DFT results

YZn2Ga in #38 was studied in r²SCAN, where its imaginary part of the interband dielectric function at 0.5 eV equals 35, its imaginary part of the interband dielectric function at 0.75 eV equals 40, its imaginary part of the interband dielectric function at 1 eV equals 36, its imaginary part of the interband dielectric function at 1.25 eV equals 30, its imaginary part of the interband dielectric function at 1.5 eV equals 29 and its imaginary part of the interband dielectric function at 2 eV equals 25.

Within r²SCAN, MnPd4Al3 in #166 is found to have an imaginary part of the interband dielectric function at 0.5 eV of 57, an imaginary part of the interband dielectric function at 0.75 eV of 25, an imaginary part of the interband dielectric function at 1 eV of 14, an imaginary part of the interband dielectric function at 1.25 eV of 7.5, an imaginary part of the interband dielectric function at 1.5 eV of 5.4 and an imaginary part of the interband dielectric function at 2 eV of 7.1.

VRuRhGa in #216 was studied in r²SCAN, where its imaginary part of the interband dielectric function at 0.5 eV equals 46, its imaginary part of the interband dielectric function at 0.75 eV equals 25, its imaginary part of the interband dielectric function at 1 eV equals 25, its imaginary part of the interband dielectric function at 1.25 eV equals 25, its imaginary part of the interband dielectric function at 1.5 eV equals 29 and its imaginary part of the interband dielectric function at 2 eV equals 32.

Within r²SCAN, TmAsSe in #62 is found to have an imaginary part of the interband dielectric function at 0.5 eV of 22, an imaginary part of the interband dielectric function at 0.75 eV of 27, an imaginary part of the interband dielectric function at 1 eV of 18, an imaginary part of the interband dielectric function at 1.25 eV of 24, an imaginary part of the interband dielectric function at 1.5 eV of 19 and an imaginary part of the interband dielectric function at 2 eV of 13.

MgTi8S16 in #164 was studied in r²SCAN+rVV10, where its imaginary part of the interband dielectric function at 0.5 eV equals 0.56, its imaginary part of the interband dielectric function at 0.75 eV equals 0.38, its imaginary part of the interband dielectric function at 1 eV equals 6.9, its imaginary part of the interband dielectric function at 1.25 eV equals 7.1, its imaginary part of the interband dielectric function at 1.5 eV equals 9.2 and its imaginary part of the interband dielectric function at 2 eV equals 12.

rock-salt InSe in Fm-3m was studied in r²SCAN, where its imaginary part of the interband dielectric function at 0.5 eV equals 0.00, its imaginary part of the interband dielectric function at 0.75 eV equals 0.00, its imaginary part of the interband dielectric function at 1 eV equals 0.00, its imaginary part of the interband dielectric function at 1.25 eV equals 0.00, its imaginary part of the interband dielectric function at 1.5 eV equals 0.00 and its imaginary part of the interband dielectric function at 2 eV equals 0.00.

BaAg2In4 in #65 was studied in r²SCAN, where its imaginary part of the interband dielectric function at 3 eV equals 10 and its imaginary part of the interband dielectric function at 5 eV equals 2.1.

Within r²SCAN, Er4Ni2InGe4 in #12 is found to have an imaginary part of the interband dielectric function at 3 eV of 15 and an imaginary part of the interband dielectric function at 5 eV of 9.4.

Within r²SCAN, Mg15Hf in P-6m2 is found to have an imaginary part of the interband dielectric function at 3 eV of 5.8 and an imaginary part of the interband dielectric function at 5 eV of 1.2.

Hf2CrIn in #123 was studied in r²SCAN, where its imaginary part of the interband dielectric function at 0.5 eV equals 35, its imaginary part of the interband dielectric function at 0.75 eV equals 22, its imaginary part of the interband dielectric function at 1 eV equals 18, its imaginary part of the interband dielectric function at 1.25 eV equals 17, its imaginary part of the interband dielectric function at 1.5 eV equals 17 and its imaginary part of the interband dielectric function at 2 eV equals 24.

Within r²SCAN, RhZn3 in #139 is found to have an imaginary part of the interband dielectric function at 3 eV of 11 and an imaginary part of the interband dielectric function at 5 eV of 8.6.

Within r²SCAN, Sc2Pd9Ag in #123 is found to have an imaginary part of the interband dielectric function at 0.5 eV of 75, an imaginary part of the interband dielectric function at 0.75 eV of 36, an imaginary part of the interband dielectric function at 1 eV of 22, an imaginary part of the interband dielectric function at 1.25 eV of 21, an imaginary part of the interband dielectric function at 1.5 eV of 20 and an imaginary part of the interband dielectric function at 2 eV of 21.

Ta2Pd9Ga in #123 was studied in r²SCAN, where its imaginary part of the interband dielectric function at 3 eV equals 23 and its imaginary part of the interband dielectric function at 5 eV equals 7.6.

LaIr2Si in #63 was studied in r²SCAN, where its imaginary part of the interband dielectric function at 0.5 eV equals 24, its imaginary part of the interband dielectric function at 0.75 eV equals 23, its imaginary part of the interband dielectric function at 1 eV equals 24, its imaginary part of the interband dielectric function at 1.25 eV equals 29, its imaginary part of the interband dielectric function at 1.5 eV equals 31 and its imaginary part of the interband dielectric function at 2 eV equals 20.

Ca2AgAu3Zn4 in #115 was studied in r²SCAN, where its imaginary part of the interband dielectric function at 3 eV equals 3.9 and its imaginary part of the interband dielectric function at 5 eV equals 5.5.

Sr6Sn2Si in #189 was studied in r²SCAN, where its imaginary part of the interband dielectric function at 3 eV equals 8.7 and its imaginary part of the interband dielectric function at 5 eV equals 4.8.